Simulation summary

Calculations on Ta2Th2O9 (C2221) with DFT (r2SCAN) yield a shear modulus of 78.8 GPa, an E-modulus of 208 GPa, a transverse contraction ratio of 0.32, a mass per unit volume of 9.60 g cm⁻³, a bulk modulus of elasticity of 190 GPa and a universal anisotropy index (5G_V/G_R + K_V/K_R − 6) of 0.41.
With DFT (r2SCAN), we obtain for Sr3Pd2Au9 (Immm) a mean imaginary dielectric constant ε₂ due to interband transitions at wavelengths of 800 to 2500 nm of 28.